Task: estimate the DFT (r2SCAN) result for rhombohedral ScKTe₂ in R3m, no. 160.
Answer: electron effective mass 0.86 m₀